Calculated properties

amorphous Ga-Zn oxide (Ga:Zn = 1:2), Zn atom (bonded to 4 O; 3.97 Å from the defect) at an O vacancy (charge 0; the missing O was bonded to 2 Ga and 1 Zn; nearest metals Ga at 1.5 Å, Ga at 1.6 Å, Zn at 2.0 Å, Zn at 2.7 Å and Zn at 3.6 Å); r2SCAN (remark: such values missed their lab check; a learned potential made the glass); ⁶⁷Zn quadrupolar coupling constant C_Q: 23.3 MHz; η_Q: 0.75
bare Ru(0001), O atom (in C8H10ORu; bonded to C, and to Ru of the surface) of reacted RuCpEt(CO)2 (split into C8H10ORu (on Ru) and CO (on Ru)), coverage 0.99 per nm²; PBEsol ΔSCF on r2SCAN+rVV10 geometries (remark: its lab check passed, but had no case like this; other products may be lower); O 1s core-level binding energy relative to E_F (calibrated against one experimental peak): 531.46 eV